First-principles data

* bare Ru(0001) surface, Cl atom (bonded to H, and to Ru of the surface) of intact adsorbed HCl, adsorbed at a surface density of 0.99 × 10¹⁴ per cm²: r2SCAN on r2SCAN+rVV10 geometries (remark: at best metastable, as a reacted form is lower) Bader effective charge of chlorine in the ground state -0.33 e, final-state Bader charge of Cl, including the core-hole charge 0.07 e, number of electrons gained by the adsorbate on core-hole formation from Bader analysis, which overestimates the charge transfer 0.62
* Si(100)-(2×1), with one NH2 and one H on each dimer, and every NH2 on the same side of the row, Cl atom (bonded to Al; one of 3 alike) of intact adsorbed AlCl3, coverage 0.85 per nm²: r2SCAN on r2SCAN+rVV10 geometries Bader effective charge of chlorine in the ground state -0.81 e, final-state Bader charge of Cl, including the core-hole charge 0.01 e, number of electrons gained by the adsorbate on core-hole formation from Bader analysis, which overestimates the charge transfer 0.10, range of initial-state Cl 2p3/2 core-level shifts among like atoms (max − min) 0.34 eV
* a-HfO2 (6.7 OH/nm²), Cl atom (bonded to Ti; accepting 3 H bonds from O; one of 3 alike) of intact adsorbed TiCl4, adsorbed at a surface density of 0.84 × 10¹⁴ per cm²: r2SCAN on r2SCAN+rVV10 geometries (remark: one small patch, and a learned potential made the glass; a bond of the surface opens) Bader effective charge of chlorine in the ground state -0.69 e, final-state Bader charge of Cl, including the core-hole charge 0.02 e, number of electrons gained by the adsorbate on core-hole formation from Bader analysis, which overestimates the charge transfer 0.17, range of initial-state Cl 2p3/2 core-level shifts among like atoms (max − min) 0.27 eV
* dried a-SiO2 slab with a free OH coverage of 1.4 nm⁻² and strained Si exposed at the surface, Cl atom (bonded to Si of the surface) of reacted SiCl4 (split into Cl3Si (on O) and Cl (on Si)), adsorbed at a surface density of 0.69 × 10¹⁴ per cm²: r2SCAN on r2SCAN+rVV10 geometries (remark: one small patch, and a learned potential made the glass; the surface is metastable, as it has a lower form; other products may be lower) Bader effective charge of chlorine in the ground state -0.76 e, final-state Bader charge of Cl, including the core-hole charge 0.05 e, number of electrons gained by the adsorbate on core-hole formation from Bader analysis, which overestimates the charge transfer 0.18